Simulation summary

Task: estimate the PET-OMat-S (machine-learned potential) result for In3Ga3As4Sb2 (P3m1).
Answer: atomic volume 28.9 A^3/atom

Q: What does MACE-MPA-0 (machine-learned potential) give for LiCu$_{2}$F$_{5}$ (#63)?
A: The atomic volume is 12.8 A^3/atom.

Q: What does SevenNet-l3i5 (machine-learned potential) give for Hf4PtZn (C2/m)?
A: The atomic volume is 19.8 A^3/atom.

Task: estimate the DFT (PBE) result for wurtzite SiGe (P63mc) (-0.8% biaxial strain in the (0001) plane).
Answer: atomic volume 21.8 A^3/atom